AlN, technetium dopant on an aluminum site, charge +1, spin 1/2, about Cs symmetry, nucleus: Al with 4 N at 1.87 to 1.91 Å, 3.16 Å from the atom with the most spin, mean of 2 alike; HSE (remark: the isotropic part lacks core polarization); smallest-magnitude principal value of the ²⁷Al hyperfine tensor: 13.6 MHz; intermediate-magnitude principal component of A(²⁷Al): 14.0 MHz; principal ²⁷Al hyperfine coupling of largest magnitude: 19.0 MHz
α-Al₂O₃ in No. 167, germanium–carbon defect pair (Ge(Al)–C(Al)), charge -1, spin 1/2, about C3 symmetry, nucleus: Al with 6 O at 1.84 to 2.00 Å, 4.4 Å from the atom with the most spin, mean of 3 alike; HSE (remark: this charge is never the stable one; the isotropic part lacks core polarization); smallest-magnitude principal value of the ²⁷Al hyperfine tensor: 6.27 MHz; intermediate-magnitude principal component of A(²⁷Al): 6.40 MHz; principal ²⁷Al hyperfine coupling of largest magnitude: 8.08 MHz